Simulation summary

crystal & symmetry & case & theory & result \\
\hline
Mg2ZrGeO6 & #146 & - & SevenNet-l3i5 (machine-learned potential) & shear modulus (Hill average) 73.90 GPa; Young's modulus (Hill average) 189.0 GPa; elastic constant C11 280.4 GPa; elastic constant C12 125.3 GPa; elastic constant C13 73.24 GPa; elastic constant C33 207.1 GPa \\
Si2CN4 & #41 & (001) biaxial strain, ε = +2.4% & DFT-PBE & longest distance from C to its first shell of neighbours 1.222 Å; strain normal to the (001) plane -1.311 % \\